DFT results

At the r2SCAN level, Na migration by the interstitial mechanism in MoN (Pnma) (axes b < c < a) shows a sodium Bader net charge in the minimum-energy state of 0.80 e, a magnetic moment of the sodium atom in the minimum-energy configuration of 0 μ_B, a ground-state relaxation volume of 21.6 Å3, a closest Na-N contact in the lowest-energy structure of 2.10 Å and a closest Na-Mo contact in the lowest-energy structure of 2.32 Å.
According to r2SCAN, Na_{i} migration in V2N (P-31m) has a sodium Bader net charge in the minimum-energy state of 0.70 e, a magnetic moment of the sodium atom in the minimum-energy configuration of 0 μ_B, a ground-state relaxation volume of 10.3 Å3, a closest Na-V contact in the lowest-energy structure of 2.20 Å and a closest Na-N contact in the lowest-energy structure of 2.27 Å.